Q: What does HSE06 hybrid DFT give for AmTc₂O₈ (P-3m1)?
A: The calculated energy gap is 0.00 eV.

Q: What does r2SCAN meta-GGA give for Er₂Mn₁₂P₇ (P-6) (remark: 4f levels left out)?
A: The calculated energy gap is 0.00 eV.

Q: What does HSE06 hybrid DFT give for GeNbS₂ (P6₃/mmc)?
A: The calculated energy gap is 0.00 eV.

Task: estimate the HSE06 hybrid DFT result for BaGa2Te4 (I422).
Answer: calculated energy gap 1.13 eV